Simulation summary

| Compound | Space group | System | Theory | Remark | Result |
|---|---|---|---|---|---|
| rhombohedral Rb₂KCu₃As₂ | No. 166 | neutral Cu vacancy, 32-atom simulation cell | r2SCAN+D3(BJ)-ATM | - | net spin magnetic moment per cell 1 Bohr magnetons; highest spin magnetic moment among all atomic sites 0.134 Bohr magnetons |
| tetragonal MgScNi(101) surface | No. 123 | 9.1 Å thick layer | HSEsol | doubtful: it includes the strain energy of another functional's geometry | surface energy per unit area 1.53 J/m² |
| SrCaHf2O6 | Imm2 | Nb substituting for Hf, 1 in 6 | r2SCAN | - | calculated widest band gap in the vicinity of the Fermi level 3.244 eV; calculated energy gap between occupied and unoccupied states 0.294 eV |
| monoclinic Ag₄Zn(110) surface | No. 12 | 10.2 Å thick layer | HSEsol | - | workfunction 4.07 eV |